Computed values

At the r²SCAN level, LiSr2CoN2 (space group P42/mnm, No. 136) shows an ab-plane effective electron mass of 0.94 m_0 and a conduction-band effective mass along c of 0.54 m_0.

At the r2SCAN+rVV10 level, KRhRuCl6 (space group P312, No. 149) shows an ab-plane effective electron mass of 8.9 m_0 and a conduction-band effective mass along c of 4.9 m_0.

At the r2SCAN+rVV10 level, NaAuCl6 (space group C2/m) shows a conduction-band effective mass along c of 1.7 m_0 and an electron effective mass along the b axis of 3.0 m_0.

At the r2SCAN+rVV10 level, Gd2O2IBr (space group P4mm, No. 99) shows an ab-plane effective electron mass of 3.4 m_0.

According to r²SCAN, ZrPO4 (space group Cm, No. 8) has an electron effective mass along the b axis of 1.4 m_0, an effective mass of electrons along the crystallographic a axis of 1.5 m_0 and an effective electron mass along c* of 4.5 m_0.

According to r2SCAN+U, LiFe3O4 (space group P-1, No. 2) has an electron effective mass m_e* at 2° to [10−1] of 3.8 m_0, an electron effective mass m_e* at 9° to [1−10] of 8.9 m_0 and an electron effective mass m_e* at 26° to [111] of 26 m_0.

According to r²SCAN, LaPaSi2O8 (space group I-4m2, No. 119) has a conduction-band effective mass along c of 7.7 m_0.

At the r2SCAN+U level, nickel(II) diselenite (space group C2/c, No. 15) shows an electron effective mass m_e* at 6° to [10−1] of 4.1 m_0, an electron effective mass along the b axis of 7.1 m_0 and an electron effective mass m_e* at 14° to [101] of 9.1 m_0.

At the r2SCAN+rVV10 level, Ba2MgBi2 (space group Ibam) shows a conduction-band effective mass along c of 0.28 m_0, an electron effective mass along the b axis of 0.42 m_0 and an effective mass of electrons along the crystallographic a axis of 1.4 m_0.

According to r²SCAN, Ba4Nb2O9 (space group P-3m1, No. 164) has an ab-plane effective electron mass of 0.86 m_0 and a conduction-band effective mass along c of 0.85 m_0.

According to r2SCAN+rVV10, C18H14Cl2PdS2 (space group P-1, No. 2) has an electron effective mass m_e* at 9° to [101] of 11 m_0, an electron effective mass m_e* at 17° to [1−1−1] of 19 m_0 and an electron effective mass m_e* at 11° to [11−1] of 40 m_0.

At the r2SCAN+rVV10 level, Tl3PmDy2S6 (space group C2/m, No. 12) shows an effective mass of electrons along the crystallographic a axis of 0.74 m_0, an electron effective mass along the b axis of 0.80 m_0 and an effective electron mass along c* of 2.2 m_0.

According to r²SCAN, Ag3AuSe2 (space group R32, No. 155) has an ab-plane effective electron mass of 0.55 m_0 and a conduction-band effective mass along c of 0.086 m_0.

At the r²SCAN level, Sr2Fe3O3S2 (space group Pbam, No. 55) shows an effective mass of electrons along the crystallographic a axis of 17 m_0, an electron effective mass along the b axis of 19 m_0 and a conduction-band effective mass along c of 40 m_0.

At the r²SCAN level, ZnSn(SO4)3 (space group R3c, No. 161) shows an ab-plane effective electron mass of 0.53 m_0 and a conduction-band effective mass along c of 0.57 m_0.

At the r2SCAN+rVV10 level, ScPSe4 (space group P-1, No. 2) shows an effective electron mass at 18° to the a direction of 0.56 m_0, an electron effective mass m* along a direction tilted 16° from the reciprocal axis b* of 0.66 m_0 and a m_e* at 14° from the ab-plane normal of 4.1 m_0.

According to r²SCAN, CNGS (calcium niobium gallium silicate) has an ab-plane effective electron mass of 14 m_0 and a conduction-band effective mass along c of 0.67 m_0.

According to r2SCAN+U, Mn3O2F4 (space group Pmn21, No. 31) has a conduction-band effective mass along c of 0.82 m_0, an electron effective mass along the b axis of 2.0 m_0 and an effective mass of electrons along the crystallographic a axis of 2.8 m_0.

According to r²SCAN, MgInAlF6 (space group P312, No. 149) has an ab-plane effective electron mass of 0.75 m_0 and a conduction-band effective mass along c of 1.6 m_0.

At the r²SCAN level, iridium(IV) selenide (space group Pnma, No. 62) shows a conduction-band effective mass along c of 0.77 m_0, an effective mass of electrons along the crystallographic a axis of 0.90 m_0 and an electron effective mass along the b axis of 1.3 m_0.

According to r2SCAN+rVV10, NH4In(HPO3)2 (space group P63mc, No. 186) has an ab-plane effective electron mass of 0.55 m_0 and a conduction-band effective mass along c of 1.6 m_0.

At the r²SCAN level, La3NbO4S3 (space group Pna21, No. 33) shows a conduction-band effective mass along c of 14 m_0, an effective mass of electrons along the crystallographic a axis of 17 m_0 and an electron effective mass along the b axis of 17 m_0.

According to r2SCAN+U, orthorhombic samarium cobalt oxide has a conduction-band effective mass along c of 0.95 m_0, an effective mass of electrons along the crystallographic a axis of 1.0 m_0 and an electron effective mass along the b axis of 1.7 m_0.

According to r2SCAN+rVV10, Tl10Hg3Cl16 (space group I4/m, No. 87) has an ab-plane effective electron mass of 1.8 m_0 and a conduction-band effective mass along c of 0.75 m_0.